Task: estimate the RPBE result for an isolated Ag adatom at a close-packed step edge of V(110) (remark: the same calculation in r2SCAN+rVV10 missed its lab check on barriers).
Answer: migration barrier on the upper terrace, by hopping 0.171 eV, Ed for hopping along the lower side of the step edge 0.157 eV, downhill hopping barrier across the step, from the upper edge 0.544 eV, Ehrlich–Schwöbel barrier via hopping (saddle-point energy at the step minus that on the terrace) 0.507 eV, exchange barrier for interlayer transport down the step, measured from the upper-edge site 0.539 eV and Ehrlich–Schwöbel barrier via atomic exchange (saddle-point energy at the step minus that on the terrace) 0.502 eV

Q: What does r2SCAN+rVV10 give for one adsorbed indium atom at a step with a triangular microfacet (B type) on the (111) surface of rhodium (remark: this method missed its lab check on barriers; the slab's magnetism may be an artefact)?
A: The migration barrier on the upper terrace, by hopping is 0.085 eV, the Ed for hopping along the lower side of the step edge is 0.339 eV, the downhill hopping barrier across the step, from the upper edge is 0.379 eV, the Ehrlich–Schwöbel barrier via hopping (saddle-point energy at the step minus that on the terrace) is 0.369 eV, the exchange barrier for interlayer transport down the step, measured from the upper-edge site is 0.611 eV and the Ehrlich–Schwöbel barrier via atomic exchange (saddle-point energy at the step minus that on the terrace) is 0.602 eV.

Q: What does RPBE give for one adsorbed indium atom at a step with a triangular microfacet (B type) on the (111) surface of iridium (remark: the same calculation in r2SCAN+rVV10 missed its lab check on barriers)?
A: The migration barrier on the upper terrace, by hopping is 0.042 eV, the Ed for hopping along the lower side of the step edge is 0.213 eV, the downhill hopping barrier across the step, from the upper edge is 0.126 eV and the Ehrlich–Schwöbel barrier via hopping (saddle-point energy at the step minus that on the terrace) is 0.019 eV.

Q: What does r2SCAN+rVV10 give for a single Sn adatom at a close-packed step of W(110) (remark: this method missed its lab check on barriers; the slab's magnetism may be an artefact)?
A: The migration barrier on the upper terrace, by hopping is 0.491 eV, the Ed for hopping along the lower side of the step edge is 0.419 eV, the downhill hopping barrier across the step, from the upper edge is 0.760 eV and the Ehrlich–Schwöbel barrier via hopping (saddle-point energy at the step minus that on the terrace) is 0.499 eV.

Q: What does r2SCAN+rVV10 give for one adsorbed platinum atom at a step with a triangular microfacet (B type) on the (111) surface of silver (remark: this method missed its lab check on barriers; the adatom is metastable, as it's lower once it enters or rearranges the surface)?
A: The migration barrier on the upper terrace, by hopping is 0.050 eV, the Ed for hopping along the lower side of the step edge is 0.541 eV, the downhill hopping barrier across the step, from the upper edge is 0.871 eV, the Ehrlich–Schwöbel barrier via hopping (saddle-point energy at the step minus that on the terrace) is 0.792 eV, the exchange barrier for interlayer transport down the step, measured from the upper-edge site is 0.000 eV and the Ehrlich–Schwöbel barrier via atomic exchange (saddle-point energy at the step minus that on the terrace) is -0.079 eV.

Q: What does r2SCAN+rVV10 give for a single Ti adatom at a B step (with a triangular microfacet) of Co(0001) (remark: this method missed its lab check on barriers; the search for paths was incomplete)?
A: The migration barrier on the upper terrace, by hopping is 0.118 eV, the Ed for hopping along the lower side of the step edge is 0.087 eV, the downhill hopping barrier across the step, from the upper edge is 0.372 eV and the Ehrlich–Schwöbel barrier via hopping (saddle-point energy at the step minus that on the terrace) is 0.393 eV.

Q: What does RPBE give for a single Zr adatom at a B step (with a triangular microfacet) of Al(111) (remark: the same calculation in r2SCAN+rVV10 missed its lab check on barriers; the adatom is metastable, as it's lower once it enters or rearranges the surface)?
A: The migration barrier on the upper terrace, by hopping is 0.189 eV, the Ed for hopping along the lower side of the step edge is 0.164 eV, the downhill hopping barrier across the step, from the upper edge is 0.838 eV, the Ehrlich–Schwöbel barrier via hopping (saddle-point energy at the step minus that on the terrace) is 0.822 eV, the exchange barrier for interlayer transport down the step, measured from the upper-edge site is 0.007 eV and the Ehrlich–Schwöbel barrier via atomic exchange (saddle-point energy at the step minus that on the terrace) is -0.009 eV.

Q: What does DFT-PBEsol give for one adsorbed chromium atom at a step with a triangular microfacet (B type) on the (111) surface of platinum (remark: the same calculation in r2SCAN+rVV10 missed its lab check on barriers)?
A: The migration barrier on the upper terrace, by hopping is 0.175 eV, the Ed for hopping along the lower side of the step edge is 0.375 eV, the downhill hopping barrier across the step, from the upper edge is 0.494 eV, the Ehrlich–Schwöbel barrier via hopping (saddle-point energy at the step minus that on the terrace) is 0.366 eV, the exchange barrier for interlayer transport down the step, measured from the upper-edge site is 0.350 eV and the Ehrlich–Schwöbel barrier via atomic exchange (saddle-point energy at the step minus that on the terrace) is 0.223 eV.

Q: What does DFT-PBEsol give for a single indium adatom at an A-type step, with its square microfacet, on Pd(111) (remark: the same calculation in r2SCAN+rVV10 missed its lab check on barriers)?
A: The migration barrier on the upper terrace, by hopping is 0.095 eV, the Ed for hopping along the lower side of the step edge is 0.340 eV, the downhill hopping barrier across the step, from the upper edge is 0.384 eV, the Ehrlich–Schwöbel barrier via hopping (saddle-point energy at the step minus that on the terrace) is 0.373 eV, the exchange barrier for interlayer transport down the step, measured from the upper-edge site is 0.479 eV and the Ehrlich–Schwöbel barrier via atomic exchange (saddle-point energy at the step minus that on the terrace) is 0.468 eV.

Q: What does RPBE give for one adsorbed nickel atom at a step with a triangular microfacet (B type) on the (111) surface of copper (remark: the same calculation in r2SCAN+rVV10 missed its lab check on barriers)?
A: The migration barrier on the upper terrace, by hopping is 0.043 eV, the Ed for hopping along the lower side of the step edge is 0.331 eV, the downhill hopping barrier across the step, from the upper edge is 0.582 eV, the Ehrlich–Schwöbel barrier via hopping (saddle-point energy at the step minus that on the terrace) is 0.519 eV, the exchange barrier for interlayer transport down the step, measured from the upper-edge site is 0.099 eV and the Ehrlich–Schwöbel barrier via atomic exchange (saddle-point energy at the step minus that on the terrace) is 0.037 eV.